Calculated properties

pristine Co(0001), surface Co atom (bonded to 9 Co, and to Cl of the adsorbate; level with the adsorbate-free surface's top heavy atom; one of 3 alike) beside the adsorbed product of the step SiCl4 → SiCl3* + Cl*, adsorbed at a surface density of 1.19 × 10¹⁴ per cm² by r²SCAN ΔSCF on r²SCAN+rVV10 geometries (remark: its lab check passed, but had no case like this; its calibration, in a metal, may not carry over; the product may have lower forms; about the mean of a spin-split line) → E<sub>B</sub>(Co 2p3/2) (E<sub>F</sub> = 0, calibrated to one experimental line) 778.23 eV